We ran harmonic transition-state theory on RPBE//rev-vdW-DF2 on the step in which adsorbed CH₂CHO and adsorbed O react to give adsorbed CHCHO and adsorbed OH on Mo(321) and found that its log10 of the forward rate constant in s⁻¹ (200 °C, per site at unit coverages) is -1.1, its log10 of the forward rate constant in s⁻¹ (300 °C, per site at unit coverages) is 1.4, its log10 of the forward rate constant in s⁻¹ (400 °C, per site at unit coverages) is 3.1 and its log10 of the backward rate constant in s⁻¹ (300 °C, per site at unit coverages) is 2.5.
When SiH₃I(a) → SiH₃(a) + I(a) on the Si-terminated (111) face of CoSi₂ is calculated with harmonic transition-state theory on optB88-vdW//rev-vdW-DF2 (remark: the same calculation in rev-vdW-DF2 missed its lab check on barriers), the log10 of the forward rate constant in s⁻¹ (200 °C) is 5.9, the log10 of the forward rate constant in s⁻¹ (300 °C) is 6.9, the log10 of the forward rate constant in s⁻¹ (400 °C) is 7.7, the log10 of the backward rate constant in s⁻¹ (300 °C, per site at unit coverages) is -1.8 and the log10 of the reaction probability per collision from the gas (300 °C) is -4.9.
When the Rh(111) surface reaction step RhCl₃(s) + AlH₂(s) → AlH₂Cl(s) + RhCl₂(s), with (s) denoting an adsorbed surface species is calculated with harmonic transition-state theory on rev-vdW-DF2 (remark: this method missed its lab check on barriers; a bond is so stretched that an adsorbate may be little more than its pieces; only an estimate, as no saddle converged), the log10 of the forward rate constant in s⁻¹ (200 °C, per site at unit coverages) is 11.1, the log10 of the forward rate constant in s⁻¹ (300 °C, per site at unit coverages) is 11.3, the log10 of the forward rate constant in s⁻¹ (400 °C, per site at unit coverages) is 11.4 and the log10 of the backward rate constant in s⁻¹ (300 °C, per site at unit coverages) is 3.4.
When the TaF(a) → Ta(a) + F(a) dissociation step on the Al-terminated Al₃Ta(110) facet is calculated with harmonic transition-state theory on optB88-vdW//rev-vdW-DF2 (remark: the same calculation in rev-vdW-DF2 missed its lab check on barriers), the log10 of the forward rate constant in s⁻¹ (200 °C) is 2.9, the log10 of the forward rate constant in s⁻¹ (300 °C) is 4.5, the log10 of the forward rate constant in s⁻¹ (400 °C) is 5.7 and the log10 of the backward rate constant in s⁻¹ (300 °C, per site at unit coverages) is 10.3.